Calculated properties

polar orthorhombic (Pca21) HfO2 with Ce on 12.5% of the cation sites, (111) film at 0% biaxial strain, one quasi-random Hf28Ce4O64 cell, uniform polarization reversal with oxygen crossing the cation planes, through Pbcm | HSE06 on r²SCAN+rVV10 geometries | theoretical Eg (at the transition state): 3.79 eV
bare Si(111), with adatoms and rest atoms (2×2), etch step COF2(g) → COF (on 1 Si) + F (on 1 Si) (COF2 breaking its C-F bond), 1.54 nm² cell | rev-vdW-DF2//r²SCAN+rVV10 (remark: not checked against measurements; a barrierless path may exist; a higher saddle may lie on the way; other bonds change too; the path starts from an adduct; the saddle covers only a later part of the step) | barrier height measured from the initial state of the reaction path: 0.84 eV | energy of the transition state relative to the isolated reactants: -0.60 eV
gaseous BiPh, name: phenylbismuth | G0W0@ωB97X-D3(BJ)//ωB97X-D3(BJ) (remark: not checked against measurements) | binding energy of the occupied level numbered 19 from the HOMO, degenerate sets counted once: 19.6 eV | binding energy of the occupied level numbered 20 from the HOMO, degenerate sets counted once: 23.4 eV | binding energy of the occupied level numbered 21 from the HOMO, degenerate sets counted once: 26.3 eV
amorphous indium gallium oxide with an atomic In:Ga ratio of 2:1, O atom (neighbours Ga at 1.86 Å (which has 4 O), In at 2.10 Å (5 O), In at 2.14 Å (6 O)), defect-free, quenched sample 8, 1 eV broadening, energy scale calibrated to ZnO's measured peak | LAK with a full core hole on r²SCAN geometries (remark: not checked against measurements; a learned potential made the glass) | O K-edge absorption cross section at the 1st of 2 peaks: 1.14 Mb | oxygen K-edge photoabsorption cross section at peak 2 of 2: 0.75 Mb
H2/Ir(100) | rev-vdW-DF2 (remark: this method missed its lab check on binding energies; some starts fell apart, so it may be short-lived) | G_ads (harmonic), 10 Pa, 200 °C: 0.65 eV | G_ads (harmonic), 10 Pa, 300 °C: 0.79 eV | G_ads (harmonic), 10 Pa, 400 °C: 0.92 eV
the aqueous oxidation of the Si-Ge bond of Si(GeH3)3-GeH3 (a cluster model of SiGe) by H2O2 with F⁻, 3 further explicit waters, etchant at 1 mol/L, its parts already together, multistep oxidation | ωB97M-V/SMD//B3LYP-D4 (remark: this method missed its lab check) | ΔG of the reactant complex vs. separated reactants (25 °C): 22.4 kJ/mol | G(TS1) − ΣG(isolated reactants) at 25 °C (Si–O bond formation and 2 H transfers): 86.6 kJ/mol | Gibbs free energy of the intermediate (adduct) relative to the separated reactants at 25 °C: 77.8 kJ/mol | ΔG‡ of TS2 measured from the separated reactants at 25 °C (Ge–O formation with Si–Ge and O–O scission and H transfer): 118.1 kJ/mol | Gibbs free energy change from the separated reactants to the product complex at 25 °C: -387.2 kJ/mol
the gas-phase oxidative addition MoCp2 + H2 → MoH2Cp2 | ωB97M-V//ωB97X-D3(BJ) (remark: this method missed its lab check on transition metals' reaction enthalpies) | free enthalpy of reaction ΔrG at 300 °C and 1 bar: -25.5 kJ/mol | free enthalpy of reaction ΔrG at 400 °C and 1 bar: -11.7 kJ/mol
ZnInGaO4 (R3m), lead replacing indium, ordered model, charge +1, no free-carrier scattering, averaged over directions | PBEsol (partly with r²SCAN force constants) + T-matrix and Boltzmann transport (remark: the same calculation in r2SCAN missed its lab check on dopants that give free carriers; the defect's scattering is probably a little low; the real, disordered material conducts heat much less well) | lattice thermal conductivity at 300 K for a defect concentration of 1 × 10¹⁷ cm⁻³: 22.7 W/m·K | 300 K lattice thermal conductivity at a defect density of 1E18 cm-3: 22.7 W/m·K | κL at 300 K with 1 × 10¹⁹ defects/cm³: 22.4 W/m·K | phonon thermal conductivity at 300 K and a defect density of 1 × 10²⁰ cm⁻³: 20.1 W/m·K | phonon thermal conductivity at 300 K and a defect density of 1 × 10²¹ cm⁻³: 13.3 W/m·K
gaseous TiH(vinyl)3, name: hydridotrivinyltitanium | G0W0@ωB97X-D3(BJ)//ωB97X-D3(BJ) (remark: not checked against measurements) | binding energy of the occupied level numbered 7 from the HOMO, degenerate sets counted once: 15.8 eV | binding energy of the occupied level numbered 8 from the HOMO, degenerate sets counted once: 16.1 eV | binding energy of the occupied level numbered 9 from the HOMO, degenerate sets counted once: 18.7 eV | binding energy of the occupied level numbered 10 from the HOMO, degenerate sets counted once: 18.8 eV | binding energy of the occupied level numbered 11 from the HOMO, degenerate sets counted once: 24.2 eV
amorphous Ga-Zn oxide (Ga:Zn = 1:5), Zn atom (bonded to 4 O; 3.16 Å from the defect) at an O vacancy holding one H (charge -1; as H on metal; the missing O was bonded to 5 Zn; nearest metals Zn at 2.0 Å, Zn at 2.0 Å, Zn at 2.2 Å, Zn at 2.4 Å and Zn at 2.5 Å) | DFT (r2SCAN) (remark: not checked against measurements; a learned potential made the glass; it may ionize in a larger cell; metals trap two of the electrons, and in HSE06 such forms are almost never as stable as charge +1; without the cell's charged background, about 0.2 eV higher per unit of positive charge; with the core hole its sign may differ) | Zn 1s binding energy shift without final-state effects, relative to the Zn average in the defect-free film: -0.48 eV | defect-induced initial-state shift in the Zn 1s binding energy of the same atom: -0.02 eV
La- and Ta-codoped o-HfO2 (Pca2₁), La at 6.25% and Ta at 6.25% of the cation sublattice, clamped to the polar phase's (001) plane at -2% biaxial strain, in its own lowest orientation, one quasi-random Hf28La2Ta2O64 cell | HSE06 on r²SCAN+rVV10 geometries (remark: not checked against measurements) | theoretical Eg (counting any defect levels): 5.28 eV
reaction SiH3Cl* → SiH3* + Cl* on Si-terminated PtSi(011) (axes b < a < c) precovered with 3.8 CH2CHCH2 per nm², 1.58 nm² cell | r²SCAN+rVV10//rev-vdW-DF2 (remark: the same calculation in rev-vdW-DF2 missed its lab check on clean surfaces' barriers; the barrier may be too high, as the path starts above the reactants' lowest state) | reaction barrier measured from the adsorbed reactant: 1.23 eV | reverse barrier height, Eb,rev, from products at infinite separation on the surface: 1.95 eV | transition-state energy referenced to the vapor-phase reactant: 0.85 eV | transition-state destabilization relative to the clean surface, both energies referenced to the gas (positive = less stable): 0.78 eV
XeF2 adsorbed on hydroxylated bixbyite In2O3(111), with 3.4 bridging OH per nm², coverage 0.56 per nm², reacted: split into Xe (unbound) and 2 × F (on In), 2 Xe-F bonds opened | ωB97M-V//r²SCAN+rVV10 (remark: not checked against measurements; other products may be lower) | reactive chemisorption energy, gas-phase reference (negative = exothermic): -1.32 eV
monoclinic HfO2 (P21/c), Te on O's site, charge -1, spin 1/2, on the O site with 3 Hf at a mean 2.08 Å, about C1 symmetry, nucleus: Hf with 6 O at 2.10 to 2.24 Å and 1 Te at 2.58 Å, with the most spin | hybrid DFT (HSE06) (remark: hardly checked against measurements for such a metal; the orbital term is left out, and may be large; the isotropic part lacks core polarization) | ¹⁷⁷Hf HFC principal value Aii (lowest in magnitude): -13.8 MHz | principal component of A(¹⁷⁷Hf) with the second-largest magnitude: -24.0 MHz | principal component of A(¹⁷⁷Hf) with the largest absolute value: -41.5 MHz
β-Si3N4(0001) with 6.0 NH2 and 6.0 NH per nm², reaction N-H* + Ta(NtBu)(NMe2)3 → N-Ta(NtBu)(NMe2)2* + HNMe2 (first ligand exchange), 1.50 nm² cell | transition-state theory on HSE06-D3(BJ)//r²SCAN+rVV10 with a ωB97M-V cluster correction (remark: r2SCAN+rVV10 missed its lab check on barriers) | common logarithm of the rate coefficient in s⁻¹ for reaction from the adsorbed state at T = 100 °C: 3.6 | common logarithm of the rate coefficient in s⁻¹ for reaction from the adsorbed state at T = 200 °C: 5.5 | common logarithm of the rate coefficient in s⁻¹ for reaction from the adsorbed state at T = 300 °C: 6.7 | common logarithm of the rate coefficient in s⁻¹ for reaction from the adsorbed state at T = 400 °C: 7.6
bare TiN(100) surface, ordered monolayer of the thiol C6HF5S (R-SH → RS* + ½ H2, R = pentafluorophenyl), 3.2 molecules per nm², 2 per cell | rev-vdW-DF2 (remark: this kind of calculation missed its lab check) | SAM thickness (uncoated surface's top atom to molecules' top atom, H atoms excluded): 6.3 Å
(101)-oriented alpha-cristobalite SiO2 with a silanol number of 4.9 OH/nm2 (all single silanols), reaction O-Al(iBu)2* → O-AlH(iBu)* + Me2C=CH2 (β-hydride elimination; following O-H* + Al(iBu)3 → O-Al(iBu)2* + isobutane; the grafted Al is bonded to one O and one OH of the surface), 1.63 nm² cell | r²SCAN+rVV10 | E_HOMO (slab, vs. vacuum, before reaction): -5.92 eV | lowest unoccupied orbital energy of the unreacted slab on the vacuum scale: -1.65 eV | outward dipole moment of the cell at the transition state relative to the unreacted surface: 0.58 e Å
Sr- and W-codoped o-ZrO2 (Pca2₁), Sr at 6.25% and W at 6.25% of the cation sublattice, stress-free, one quasi-random Zr28Sr2W2O64 cell, single domain, axis 1 the long one and 3 along the polarization as counted from fluorite | DFT-LDA (remark: not checked against measurements) | elastic stiffness C44: 78 GPa | elastic stiffness C55: 80 GPa | elastic stiffness C66: 116 GPa
a-Ta2O5 functionalized with OH at 4.7 groups/nm², C atom (in C4H10Al; bonded to 3 H and C; C-C 1.53 Å) of the adsorbed product of the step O-H* + AlEt3 → O-AlEt2* + C2H6, coverage 0.79 per nm² | r²SCAN on r²SCAN+rVV10 geometries (remark: one small patch, and a learned potential made the glass; the surface is metastable, as it has a lower form; the product may have lower forms) | Q_Bader of C (ground state): 0.07 e | Bader charge of C with the core hole (hole charge included): -1.07 e | increase in the adsorbate's Bader electron population with the core hole (an overestimate of the charge transfer): 0.09
N on C's site near the interface of SiO2 on the polar faces of 4H-SiC, 3.9 Å into the 4H-SiC from interface 1, the Si face, (0001), of 4H-SiC against SiO2 | hybrid DFT (HSE06) (remark: one site in one model; one charge is only metastable; this method missed its lab check) | defect level (+1/0) above EV of 4H-SiC: 3.29 eV | defect level (+1/-1) above EV of 4H-SiC: 3.18 eV
surface step Al(CH3)2ClI* → Al(CH3)ClI* + CH3* on Al-terminated ZrAl3(110) with the D0₂₃ structure | rev-vdW-DF2 (remark: this method puts whole depositions too far uphill) | ΔrE for separately adsorbed species: -0.44 eV
antiparallel bilayer CdI2 sliding from AbC AcB to AbC BaC stacking, sites lettered from the bottom, anions in capitals | optB86b-vdW (remark: the same calculation in r2SCAN+rVV10 missed its lab check; sensitive to the choice of valence shells) | shear DW width (FK model): 2.78 nm
Zn_3 on clean GaN(10-10), lowest form found, unreacted with the surface | rev-vdW-DF2 (remark: the same calculation in r2SCAN+rVV10 missed its lab check; the flat form isn't level) | energy released per atom when isolated adatoms aggregate into the cluster (positive if exothermic): 0.04 eV | binding energy of one atom to the rest of the adsorbed cluster, relative to an isolated adatom (positive if bound): 0.17 eV | formation energy per atom with respect to bulk metal: 0.22 eV | Eb = (E_slab + n E_atom − E_cluster/slab)/n: 0.88 eV
amorphous La2O3 with one added Ag atom, mean over cells' lowest sites | DFT (r2SCAN) (remark: not checked against measurements; a learned potential made the glass) | (−/+) CTL above the VBM: 2.25 eV
amorphous Ga-Zn oxide (Ga:Zn = 1:2), O atom (bonded to 1 Ga and 3 Zn at 1.83 to 2.11 Å), defect-free, quenched sample 3 | HSE06 on r²SCAN geometries (remark: such values missed their lab check; a learned potential made the glass) | nuclear quadrupole coupling constant C_Q of ¹⁷O: -2.78 MHz
gas-phase ion-pair formation e⁻ + LaCp2Br → LaCp2⁺ + Br⁻ + e⁻ | B2GP-PLYP-D3(BJ)//ωB97X-D3(BJ) (remark: not checked against measurements) | thermochemical reaction threshold ΔE(0 K): 6.23 eV
amorphous 10:1:1 indium-gallium-zinc oxide, In atom (neighbours O at 2.05, 2.06, 2.13, 2.24 and 2.25 Å; nearest metal In at 3.10 Å; 3.58 Å from the defect) at an O vacancy (charge +2; the missing O was bonded to 2 In and 1 Ga; nearest metals Ga at 1.3 Å, In at 2.4 Å, In at 2.5 Å, Zn at 2.9 Å and In at 3.3 Å) | DFT (r2SCAN) (remark: such values missed their lab check, which had only other elements; a learned potential made the glass; includes a lasting rearrangement of the glass) | ¹¹⁵In quadrupolar coupling constant C_Q: 282 MHz | asymmetry parameter η of the electric field gradient tensor: 0.32
TaN (P-6m2), beryllium interstitial | DFT (r2SCAN) (remark: not checked against measurements) | dissolution energy of Be, referenced to bulk Be: 3.26 eV
4H-SiC, lanthanum replacing carbon, 4H polytype, hexagonal (h) C site, charge +3, La relaxed off the site, no free-carrier scattering, 1e20 defects/cm³ | r²SCAN + T-matrix and Boltzmann transport (remark: this method missed its lab check on dopants that give free carriers; the defect's scattering is probably a little low) | mean phonon-defect scattering rate τ⁻¹ at a frequency of 2 THz: 6.3 ns⁻¹ | mean phonon-defect scattering rate τ⁻¹ at a frequency of 3 THz: 590 ns⁻¹ | mean phonon-defect scattering rate τ⁻¹ at a frequency of 4 THz: 270 ns⁻¹ | mean phonon-defect scattering rate τ⁻¹ at a frequency of 6 THz: 120 ns⁻¹ | mean phonon-defect scattering rate τ⁻¹ at a frequency of 8 THz: 230 ns⁻¹ | mean phonon-defect scattering rate τ⁻¹ at a frequency of 12 THz: 200 ns⁻¹
interstitial Ga near the interface of amorphous SiO2 on amorphous InGaZnO4 (model 2), 2.3 Å into the amorphous SiO2 from interface 2, bonded to 5 O at charge +3, bonded to 1 O at charge +1 | hybrid DFT (HSE06) (remark: one site in one model; shallow levels aren't counted; its depth differs with its charge) | Fermi-level-independent charge state in the band gap of amorphous InGaZnO4: 3 e
alpha-Al2O3 (R-3c), zirconium replacing aluminum neighboring chlorine replacing oxygen, charge +1, spin 1/2, about C1 symmetry, nucleus: Al with 5 O at 1.77 to 2.03 Å and 1 Cl at 2.13 Å, 4.09 Å from the atom with the most spin | hybrid DFT (HSE06) | Voronoi spin population of the atom: 0.010 electrons | s contribution to the site's PAW-sphere spin magnetisation: 0.003 electrons | Np↑ − Np↓ in the atom's PAW sphere: 0.004 electrons | d-projected spin magnetization within the atom's PAW sphere: 0.001 electrons
AlN(10-10) with one OH on each surface Al atom and one H on each surface N atom, Si atom (bonded to 2 H and 2 Cl, and to O of the surface) of intact adsorbed SiH2Cl2, coverage 1.08 per nm² | PBEsol ΔSCF on r²SCAN+rVV10 geometries (remark: not checked against measurements; the surface is metastable, as it has a lower form) | Si 2p3/2 CLS (reference: Si bonded to 2 H and 2 Cl in SiH2Cl2 gas): -2.04 eV